First-principles data

When Tc on In's site in zinc-blende InP (space group F-43m) (in its lowest form at each charge) is calculated with HSE, the (+1/0) level relative to the valence band maximum is 0.39 eV, the pressure dependence of the (+1/0) level above E$_V$, d(E$_T$ − E$_V$)/dP is -19 meV/GPa and the pressure coefficient of the energy separation from the (+1/0) level up to the CBM is 108 meV/GPa.